Computed values

Q: What does r²SCAN give for the (11-20) surface of MgIn6Sn2 in P-3m1 (5.2 Å film)?
A: The theoretical bandgap is 0.0 eV.

Task: estimate the GGA-PBEsol result for a neutral magnesium interstitial (Mg_i) in Ga4Mg7 in P-6m2 (cell size N_atoms = 33).
Answer: electronic DOS in a window of about ±0.4 eV centered on the Fermi energy 0.334 states/eV per atom